Computed values

1. trigonal ordered Mg0.25Zn0.75O [P3m1], +1% (0001) biaxial strain: DFT (LDA) average volume per atom 11.7 Å3/atom
2. Ge2Ga2Te5 [P-3m1], +1.6% biaxial strain in the (0001) plane: rev-vdW-DF2 a-axis length 4.197 Å, unit cell dimension c 16.18 Å, density ρ 6.207 g/cm3, mean nearest-neighbour distance 2.862 Å, smallest first-neighbour distance of germanium 2.920 Å, longest Ge–X distance (X = first-shell neighbor) 2.987 Å